DFT results

r2SCAN+D4 run on PtHfSe2S2 in R-3m finished: total magnetic moment per atom = 0.00 μB per atom